Simulation summary

When a Zn-on-Pd substitution in pyrite-type PdSe2 (1 in 8) is calculated with HSE06, the density of states within about 0.4 eV of the Fermi level is 0.421 states/eV per atom.
When a neutral interstitial H atom in MnGa4Al (I4/mcm) (24-atom cell) is calculated with PBEsol, the density of states within about 0.4 eV of the Fermi level is 0.569 states/eV per atom, the spin polarisation near the Fermi level is -8.82 %, the net spin moment of the cell is 4.551 μB and the largest spin moment on one atom is 1.269 μB.
When O substituting for N (next to 5 Sc and 1 Ti) in Sc3TiN4 (Cmmm) (1 in 16) is calculated with LDA+U, the density of states within about 0.4 eV of the Fermi level is 0.208 states/eV per atom.
We ran HSE06 on a Sc-on-W substitution in WP2 (C2/m) (25% Sc) (remark: doubtful: the average over energy may be far from the value at the Fermi level itself, and can even change the other way) and found that its density of states within about 0.4 eV of the Fermi level is 0.229 states/eV per atom.
We ran r2SCAN+SOC on HfRh2Ga (P4/mmm) and found that its density of states within about 0.4 eV of the Fermi level is 0.444 states/eV per atom.
We ran BEEF-vdW on 1T-VS2 (P-3m1) and found that its density of states within about 0.4 eV of the Fermi level is 0.631 states/eV per atom, its spin polarisation near the Fermi level is 18.54 % and its largest spin moment on one atom is 0.707 μB.
When a Zn-on-Au substitution (site 1 of 5) in Au5In9Sn (Cm) (1 in 15) is calculated with r²SCAN, the density of states within about 0.4 eV of the Fermi level is 0.324 states/eV per atom.
We ran LDA on a neutral interstitial H atom in NiGe2 (Fm-3m) (24-atom cell) and found that its density of states within about 0.4 eV of the Fermi level is 0.388 states/eV per atom.
When NaTi2TaO6 (R-3) is calculated with PBEsol, the density of states within about 0.4 eV of the Fermi level is 0.492 states/eV per atom, the shear modulus (Hill average) is 57.80 GPa, the Young's modulus (Hill average) is 149.8 GPa, the elastic constant C11 is 220.4 GPa, the elastic constant C12 is 68.85 GPa and the elastic constant C13 is 76.23 GPa.
When Cd substituting for Au in LaAuCu4 (F-43m) (1 in 4) is calculated with r²SCAN, the density of states within about 0.4 eV of the Fermi level is 0.429 states/eV per atom.
When a neutral Ag interstitial in SrAg2Zn (R3m) (32-atom cell) is calculated with r2SCAN+D3(BJ), the density of states within about 0.4 eV of the Fermi level is 0.409 states/eV per atom.
When Cl substituting for P in Pd5ZnP (P4/mmm) (1 in 4) is calculated with vdW-DF2, the density of states within about 0.4 eV of the Fermi level is 0.413 states/eV per atom.
When a Cu-on-vanadium substitution in VRh3 (Pm-3m) (1 in 8) is calculated with HSE06, the density of states within about 0.4 eV of the Fermi level is 0.509 states/eV per atom.
We ran LDA on a 2D slab of PdZrWSe6 and found that its density of states within about 0.4 eV of the Fermi level is 0.293 states/eV per atom.
When a neutral Co-on-Al antisite in FeCoNiAl (F-43m) (32-atom cell) is calculated with PBEsol, the density of states within about 0.4 eV of the Fermi level is 0.959 states/eV per atom, the spin polarisation near the Fermi level is -59.58 % and the largest spin moment on one atom is 2.745 μB.
When a Hf-on-Nb substitution in Nb2Mn3Al (P63/mmc) (1 in 12) is calculated with PBEsol, the density of states within about 0.4 eV of the Fermi level is 1.170 states/eV per atom, the spin polarisation near the Fermi level is 36.63 %, the net spin moment of the cell is 9.296 μB and the largest spin moment on one atom is 0.743 μB.
When Au3Bi3In2 (Pmmm) is calculated with PBEsol, the density of states within about 0.4 eV of the Fermi level is 0.450 states/eV per atom.
We ran LDA on Mg3Ag2Ga9 (Immm) and found that its density of states within about 0.4 eV of the Fermi level is 0.290 states/eV per atom.
We ran r²SCAN on Pt2CuAl (P4/mmm) and found that its density of states within about 0.4 eV of the Fermi level is 0.208 states/eV per atom.
When a Ga-on-Sn substitution in PdAuSn4 (P4/mmm) (1 in 16) is calculated with r²SCAN, the density of states within about 0.4 eV of the Fermi level is 0.385 states/eV per atom.
We ran HSE06 on a neutral Ge-on-Si antisite in Zr4GeSi (P4/mcc) (24-atom cell) and found that its density of states within about 0.4 eV of the Fermi level is 0.388 states/eV per atom.
When a neutral Ta-on-Eu antisite in EuTa2O6 (P4/mmm) (36-atom cell) is calculated with r²SCAN, the density of states within about 0.4 eV of the Fermi level is 0.601 states/eV per atom, the spin polarisation near the Fermi level is 73.41 %, the net spin moment of the cell is 18.53 μB and the largest spin moment on one atom is 6.716 μB.
We ran HSE06 on Mg substituting for Mn in MnPt7 (I4/mmm) (1 in 4) and found that its density of states within about 0.4 eV of the Fermi level is 0.634 states/eV per atom, its spin polarisation near the Fermi level is -22.56 % and its largest spin moment on one atom is 4.500 μB.
We ran r2SCAN+D3(BJ) on a Ta-on-Hf substitution (next to 2 Se and 4 Te) in Hf4SSe4Te3 (P1) (1 in 8) and found that its density of states within about 0.4 eV of the Fermi level is 0.261 states/eV per atom.
We ran HSE06 on Hf2WTiO8 (Pm) (remark: doubtful: the cell isn't fully relaxed) and found that its density of states within about 0.4 eV of the Fermi level is 0.005 states/eV per atom and its largest spin moment on one atom is 0.751 μB.
When Zr2Ni2Li (P4/mbm) is calculated with r2SCAN+rVV10, the density of states within about 0.4 eV of the Fermi level is 0.715 states/eV per atom.
When an I-on-Se substitution (next to 3 Nb) in NbMo3S4Se4 (P-6m2) (1 in 16) is calculated with LDA, the density of states within about 0.4 eV of the Fermi level is 0.198 states/eV per atom.
We ran r²SCAN on Hf3MoN4 (C2/m) and found that its density of states within about 0.4 eV of the Fermi level is 0.401 states/eV per atom.
We ran r²SCAN on a neutral vacancy on the S sublattice (site 4 of 4) in W2VSnS8 (Imm2) (24-atom cell) (remark: doubtful: the average over energy may be far from the value at the Fermi level itself, and can even change the other way) and found that its density of states within about 0.4 eV of the Fermi level is 0.116 states/eV per atom and its spin polarisation near the Fermi level is 69.26 %.
When a neutral Si interstitial in Mg2Si (P-62m) (54-atom cell) is calculated with MS2, the density of states within about 0.4 eV of the Fermi level is 0.132 states/eV per atom.
We ran PBEsol on a neutral vacancy on the La sublattice in LaYGa2 (P4/mmm) (32-atom cell) and found that its density of states within about 0.4 eV of the Fermi level is 0.586 states/eV per atom.
When Au3O4 (P21/c) is calculated with r2SCAN-L, the density of states within about 0.4 eV of the Fermi level is 0.377 states/eV per atom.